When an F atom (in C4F6, which has no bond to the surface; bonded to C; F-C 1.35 Å; one of 4 alike) of reacted octafluorocyclobutane (split into C4F6 (with no bond to the surface) and 2 × F (on Si)) on clean (100) surface of silicon with p(2×2) ordering of buckled dimers (surface coverage 0.85 nm⁻²) is calculated with r²SCAN+rVV10 (remark: other products may be lower), the height relative to the topmost heavy atom of the surface before adsorption is 4.5 Å.
When the (111)/(110) interphase boundary between fcc copper and CsCl-structure RuAl (layers bottom-up, 18:8 surface cells, max. strain 1.3%, close-packed directions parallel) is calculated with DFT-r2SCAN (remark: an idealized interface), the vertical spacing between the top Cu plane and the bottom RuAl plane is 2.22 Å, the minimum Cu-Al interatomic distance, lower Cu to upper RuAl is 2.45 Å and the minimum Cu-Ru interatomic distance, lower Cu to upper RuAl is 2.45 Å.
We ran ωB97M-V//ωB97X-D3(BJ) on gaseous HfMe4 (name: tetramethylhafnium) and found that its energy of the relaxed cation relative to the cation at the neutral geometry is -0.73 eV.
When a C atom (bonded to H, 2 C and Pt; one of 3 alike) of intact adsorbed Pt(MeCp)Me3 on clean (0001)-oriented α-Al2O3 surface (surface coverage 0.73 nm⁻²) is calculated with PBEsol ΔSCF on r²SCAN+rVV10 geometries (remark: its lab check passed, but had no case like this), the C 1s XPS peak position on a binding-energy scale zeroed at the adsorbate-free surface's vacuum level and calibrated with one measured line is 290.21 eV.
When copper (Fm-3m, No. 225) ([100] compression with full transverse and shear relaxation) is calculated with RPBE, the compressive Cauchy stress at a compressive strain of 10% is 3.09 GPa and the compressive Cauchy stress at a compressive strain of 12% is 2.73 GPa.
When the gas-phase dissociative electron attachment e⁻ + SiH3(iPr-amd) → SiH2(iPr-amd)⁻ (rearranged) + H (iPr-amd: N,N'-diisopropylacetamidinato) is calculated with PBE0-D3(BJ)//ωB97X-D3(BJ) (remark: not checked against measurements), the thermodynamic energy threshold E_thr at 0 K is 2.27 eV.
When the reaction Ta(CH3C(CH2)(CH3)N)* → Ta* + CH3C(CH2)(CH3)N* on Al-terminated Al3Ta(110) is calculated with harmonic transition-state theory on r²SCAN+rVV10//rev-vdW-DF2 (remark: the same calculation in rev-vdW-DF2 missed its lab check on barriers; the surface itself rearranges), the log10 kf(200 °C) in s⁻¹ is -10.8, the log10 kf(300 °C) in s⁻¹ is -6.7, the log10 kf(400 °C) in s⁻¹ is -3.8 and the log10 of the reverse reaction rate per site in s⁻¹ at unit coverages and 300 °C is 3.8.
We ran PBEsol on r²SCAN geometries on N on O's site (2.0 Å into the amorphous HfO2 from the electrode's outer plane; nearest its centre are N at 0.0 Å, Ti at 1.9 Å and Hf at 2.0 Å) in a stack of pair of (001) TiN electrodes separated by amorphous HfO2 and amorphous SiO2 (stack enriched in O by 1.7 atoms/nm²) (remark: atoms' shifts narrowly missed their lab check; one small model of the interface) and found that its initial-state N 1s binding energy shift due to the defect, for a single atom 2.9 Å from the defect centre is -0.07 eV, its defect-induced O 1s core-level binding energy shift (initial-state approximation, mean of 2 atoms at 2.9 Å from the defect centre) is -0.09 eV, its defect-induced N 1s core-level binding energy shift (initial-state approximation, mean of 2 atoms at 3.1 Å from the defect centre) is -0.09 eV, its initial-state O 1s binding energy shift due to the defect, for a single atom 3.2 Å from the defect centre is -0.05 eV, its defect-induced O 1s core-level binding energy shift (initial-state approximation, mean of 2 atoms at 3.3 Å from the defect centre) is -0.07 eV and its initial-state Ti 2p binding energy shift due to the defect, for a single atom 3.5 Å from the defect centre is 0.01 eV.
When the reaction HfCl4 → HfCl3* + Cl* at a full inhibitor layer of ethanol (bound by EtOH → C2H5O* + ½ H2; 6.7 per nm²) on TiN(100) (clean surface) (surface cell area 1.78 nm²) is calculated with rev-vdW-DF2//r²SCAN+rVV10 (remark: not checked against measurements), the energy change of reaction from isolated reactants to adsorbed products is -0.40 eV.
When the gas-phase ion-pair formation e⁻ + SiEtF → SiF⁻ + C2H5⁺ + e⁻ is calculated with CCSD(T)//ωB97X-D3(BJ) (remark: not checked against measurements), the thermodynamic energy threshold E_thr at 0 K is 10.29 eV.
We ran r²SCAN on HSE06 geometries on niobium at the silicon position in α-quartz silicon(IV) oxide (P3_221, No. 154) (charge 0, spin 1/2, about C2 symmetry, nucleus: Si with 4 O at 1.60 to 1.62 Å, 3.22 Å from the atom with the most spin, mean of 2 alike) and found that its N↑ − N↓ in the atom's Voronoi cell is 0.002 electrons.
We ran DFT-r2SCAN on an O atom (bonded to 1 In, 1 Ga and 2 Zn; 3.62 Å from the defect) at interstitial H (charge +1; as a hydroxyl; nearest metals Zn at 2.4 Å, Zn at 2.5 Å, Ga at 2.6 Å, In at 2.8 Å and Zn at 2.8 Å) in a-InGaZnO4 (cooling rate 270 K/ps) (remark: not checked against measurements; a learned potential made the glass; includes a lasting rearrangement of the glass; without the cell's charged background, about 0.2 eV higher per unit of positive charge; with the core hole its sign may differ) and found that its initial-state chemical shift of the O 1s binding energy from its mean in the defect-free film is 0.09 eV and its O 1s binding energy shift without final-state effects, relative to the same atom in the absence of the defect is 0.05 eV.
When an interstitial O2 in amorphous InGaZnO_x (In:Ga:Zn = 1:1:4) (site bordering a void, geometry at charge 0: spin-triplet O2, one O without metal bonds, the other with d(O–Zn) = 2.38 Å) is calculated with DD-PBE0 (remark: a learned potential made the glass; not checked against measurements, and a related check on crystals missed; one site in one model), the U_eff is 0.26 eV.
We ran PBEsol + non-self-consistent spin-orbit coupling on rescaled r²SCAN geometries on a free-standing 1.09 nm thick (110) film of iridium (Fm-3m, No. 225) (slab of 8 atomic layers, ordered H adlayer (9.5 atoms/nm²) on the top surface, 300 K, transport along [001]) (remark: not checked against measurements; for the clean film: a lower magnetic state may have been missed; for the clean film: functionals differ widely on its moments) and found that its ballistic conductance normalised by that of the bare film for the same transport direction is 0.960.
When the gas-phase reaction SiBr3N(CH3)2 → SiBr2N(CH3)2 + Br is calculated with optB88-vdW//PBE0-D3(BJ) (remark: not checked against measurements), the ΔH_rxn at 298 K is 350.0 kJ/mol.
When Ti(CH3CH(CH3)O)3 adsorbed on Si-terminated C49-TiSi2(021) (axes a < c < b) is calculated with rev-vdW-DF2 (remark: this method missed its lab check), the formation energy w.r.t. Ti(s) + CH4(g) + H2O(g) + H2(g) is 1.20 eV.
We ran HSE06 on r²SCAN geometries on a Ga atom (bonded to 4 O at 1.83 to 1.88 Å) (the lower in coupling of 2 such) in amorphous oxide with a metal composition of In:Ga:Zn = 1:2:1 (defect-free, melt-quenched sample 2) (remark: such values missed their lab check; a learned potential made the glass) and found that its nuclear quadrupole coupling constant C_Q of ⁷¹Ga is 8.0 MHz.
When an isolated pair of neutral S and Ti atoms (lowest electronic state found, spin-unrestricted) is calculated with scalar-relativistic MP2 (remark: unlike r2SCAN's), the number of unpaired electrons (nα − nβ) at r = 1.6 Å is 0.00 and the number of unpaired electrons (nα − nβ) at r = 1.8 Å is 0.00.
We ran PBE0-D3(BJ) on r²SCAN+rVV10 geometries on the reaction Al-N + H2 → Al-H + H-N of one molecule with one Al-N bond in amorphous phase of AlN (at one 2.06 Å bond picked as typical, with the attacked Al bonded to 4 N, and the leaving N to 5 Al at angles of 90°, 96°, 110° and 154° to the bond) (remark: a learned potential made the glass; the molecule falls apart with no barrier) and found that its theoretical Eg(Γ) of the product cell is 4.41 eV.
When the gas-phase dissociative ionization e⁻ + SbBr2 → SbBr⁺ + Br + 2 e⁻ is calculated with r²SCAN-D4//ωB97X-D3(BJ) (remark: not checked against measurements), the thermodynamic energy threshold E_thr at 0 K is 11.05 eV.
We ran ωB97M-V//ωB97X-D3(BJ) on the gas-phase dissociative ionization e⁻ + SnMeBr2 → SnBr2⁺ + CH3 + 2 e⁻ (remark: not checked against measurements) and found that its thermodynamic energy threshold E_thr at 0 K is 10.51 eV.
When the band of the Si-Si stretch of SiH2 bonded to two Si (mixed with the Si-Si stretch of SiH3 bonded to Si; motion of the slab's own bonds; one mode per cell) at the reacting site after the step Si2H6(g) → Si2H5* + H* (at the two atoms of one dimer (bare Si and bare Si)) on clean Si0.25Ge0.75(001)-2×1 (2.5 nm² cell) is calculated with DFT-PBEsol (remark: not checked against measurements; the product may have lower forms; rough, from few k-points), the IIR per cell (in-plane, x + y) is 28 km/mol.
When the CCCC/Ru(10-11) adsorption system is calculated with RPBE//rev-vdW-DF2 (remark: the same calculation in rev-vdW-DF2 missed its lab check), the formation energy with CH4(g) and H2(g) as reference states is 6.68 eV.
When a Ga atom (neighbours O at 1.84, 1.86, 1.89 and 1.97 Å; nearest metal Zn at 3.02 Å; 2.04 Å from the defect) at an O vacancy (charge +2; the missing O was bonded to 2 Ga and 1 Zn; nearest metals Ga at 1.9 Å, Ga at 2.0 Å, Zn at 2.2 Å, Zn at 3.1 Å and Ga at 3.2 Å) in non-crystalline Ga-Zn oxide of metal composition Ga:Zn = 1:1 is calculated with r²SCAN ΔSCF (remark: not checked against measurements; a learned potential made the glass; without the cell's charged background, about 0.2 eV higher per unit of positive charge), the core-electron binding energy shift ΔCEBE of Ga 2p from the Ga mean in the defect-free film is 0.80 eV.
When the ligand transfer F* + AlCl(CH3)2 → CH3* + AlFCl(CH3), which hands CH3 to a top Zr atom (originally bonded to 6 F; already with 2 CH3 in place of as many F) on β-ZrF4 (100) surface (1.54 nm² supercell) is calculated with RPBE//r²SCAN+rVV10 (remark: not checked against measurements; the ligand ends on another atom), the net reaction energy including product desorption, relative to the separated reactants is 1.30 eV and the desorption energy (E_des) of the gas-phase product is -0.32 eV.
When the aqueous cleavage of the In-As bond of In(OH)2(H2O)-AsH2 (a cluster model of InAs) by water (helped by NH3) (3 further explicit waters, etchant at 1 mol/L, a path on which the metal first binds the new group) is calculated with LC-ωPBE-D3(BJ)/SMD//B3LYP-D4 (remark: this method missed its lab check; the metal has fewer neighbors than in many solids, so may react far more easily than its film; the metal may hold too few waters; ωB97M-V's barriers on metals are below measured ones), the free energy of activation ΔG_act (25 °C, max. rise from reactants or any prior minimum) is 94.0 kJ/mol and the log10 of the Eyring rate constant per bond (s⁻¹) at 25 °C and 1 M etchant is -3.7.
When an unsupported (112) nanosheet comprising 8 cationic layers of t-Hf0.5Zr0.5O2 (P42/nmc) (Miller indices referred to a 3.6 × 3.6 × 5.2 Å cell, alternating Hf and Zr planes, 4 H2O adsorbed per 37 Å² cell on each surface) is calculated with PBEsol on r²SCAN+rVV10 geometries (remark: not checked against measurements; it may have no barrier to the lower form; sensitive to the arrangement of H; only metastable), the abs. face-to-face vacuum-level offset is 0.00 eV.
When AlBrCl2(ads) on Al3Sc(111) with Al/Sc termination is calculated with rev-vdW-DF2 (remark: this method missed its lab check on binding energies), the adsorption Gibbs free energy ΔG_ads(T, p) at T = 200 °C and p = 10 Pa, harmonic approximation is -0.70 eV, the adsorption Gibbs free energy ΔG_ads(T, p) at T = 300 °C and p = 10 Pa, harmonic approximation is -0.45 eV and the adsorption Gibbs free energy ΔG_ads(T, p) at T = 400 °C and p = 10 Pa, harmonic approximation is -0.20 eV.
When single Ti atom on freestanding graphene containing a V6 pore (one missing hexagon) (adsorption minimum, periodically repeated 66-atom sheet) is calculated with r²SCAN+rVV10, the work function on the side with the atom is 4.94 eV.
We ran DFT-r2SCAN on intermetallic KNi2In9 (P6/mmm, No. 191) (r2SCAN-optimized geometry) and found that its average Fermi velocity is 7.28 ×10⁵ m/s.
We ran LAK on r²SCAN geometries on a Ga atom (bonded to 4 O; 2.95 Å from the defect) at an O vacancy holding two H (charge 0; as two H on metals; the missing O was bonded to 1 In, 1 Ga and 2 Zn; nearest metals In at 1.9 Å, Zn at 2.4 Å, Zn at 2.4 Å, Ga at 2.7 Å and Zn at 3.4 Å) in amorphous oxide with a metal composition of In:Ga:Zn = 1:1:2 (remark: such values missed their lab check; a learned potential made the glass; includes a lasting rearrangement of the glass; the sign means little, as η is near 1) and found that its nuclear quadrupole coupling constant C_Q of ⁷¹Ga is 12.2 MHz.
We ran harmonic transition-state theory on rev-vdW-DF2 on the elementary step Mo(CH2CHCH2)2* + O* → Mo(CH2CHCH2)* + CH2CH(CH2)O* on Mo(110) (remark: this method missed its lab check on barriers; only an estimate, as no saddle converged) and found that its log10 of the forward rate constant in s⁻¹ at 200 °C, per site at unit coverages is -16.5, its log10 of the forward rate constant in s⁻¹ at 300 °C, per site at unit coverages is -11.4, its log10 of the forward rate constant in s⁻¹ at 400 °C, per site at unit coverages is -7.8 and its log10 of the reverse reaction rate per site in s⁻¹ at unit coverages and 300 °C is 8.8.